{"formula": "Hf3VN4", "sg": "P-6m2, No. 187", "xc": "r2SCAN", "density of states within about 0.2 eV of the Fermi energy [states/eV per atom]": 0.497}
{"formula": "Al2Se3", "sg": "Cc", "case": "-1% biaxial strain in the (001) plane", "xc": "r2SCAN", "unit-cell edge length a [Å]": 11.70, "lattice parameter b [Å]": 6.708, "c-axis length [Å]": 7.394, "crystal density [g/cm^3]": 3.874, "average nearest-neighbor distance [Å]": 2.357, "shortest Al–neighbor distance in the first coordination shell [Å]": 2.308, "lab value": "unstrained Al2Se3 (monoclinic, Cc): density = 3.91 g/cm³"}
{"formula": "TaNb2C", "sg": "P63/mmc", "xc": "WC", "density of states within about 0.2 eV of the Fermi energy [states/eV per atom]": 0.947}
{"formula": "WMoSe4", "sg": "Cm, No. 8", "xc": "r²SCAN+D3(BJ)", "cell volume per atom [Å³/atom]": 20.5}
{"formula": "GaAlN2", "sg": "I-42d", "xc": "r2SCAN", "calculated bandgap energy [eV]": 3.43}
{"formula": "PtO2", "sg": "P63mc", "case": "-2% biaxial strain in the (0001) plane", "xc": "PET-OMat-S+D3(BJ) (machine-learned potential)", "strain energy per atom [meV/atom]": 12.39, "avg. in-plane stress (+ = tension) [GPa]": -8.319}
{"formula": "ZrCuAg", "sg": "P4/nmm", "xc": "EAM (force field)", "bulk modulus K [GPa]": 89}
{"formula": "Fe2Co3Ni", "sg": "P4mm", "xc": "r2SCAN", "cell volume per atom [Å³/atom]": 11.1}
{"formula": "Cs2IF", "sg": "P4/mmm", "xc": "PET-OMAD-S (machine-learned potential)", "cell volume per atom [Å³/atom]": 45.5}
{"formula": "Zr3NiCu2Al3", "sg": "P-62m", "xc": "HSE12s+SOC", "density of states within about 0.2 eV of the Fermi energy [states/eV per atom]": 0.305}
{"formula": "Ba2AuAs", "sg": "Fm-3m", "xc": "r2SCAN", "ΔH_f [eV per atom]": -1.15}
{"formula": "TiRh5", "sg": "Cmmm, No. 65", "case": "uniaxial [001] strain of +2%", "xc": "r²SCAN-L", "cell volume per atom [Å³/atom]": 14.3}
{"formula": "Mo4ZnInC2", "sg": "P-6m2, No. 187", "xc": "HSE06", "density of states within about 0.2 eV of the Fermi energy [states/eV per atom]": 0.383}
{"formula": "MoSi2C3", "sg": "I-4m2", "xc": "PBEsol", "density of states within about 0.2 eV of the Fermi energy [states/eV per atom]": 0.498, "arithmetic mean of the Voigt and Reuss shear moduli [GPa]": 85.97, "isotropic Young's modulus in the Voigt–Reuss–Hill (VRH) scheme [GPa]": 228.1, "C11 [GPa]": 371.5, "C12 [GPa]": 98.85, "C13 [GPa]": 167.8}
{"formula": "WMo2Mn", "sg": "F-43m, No. 216", "xc": "MACE-MPA-0 (machine-learned potential)", "bulk modulus K [GPa]": 250}
{"formula": "CaNi3ZnAl", "sg": "P2/m, No. 10", "xc": "PBEsol+SOC", "density of states within about 0.2 eV of the Fermi energy [states/eV per atom]": 0.563}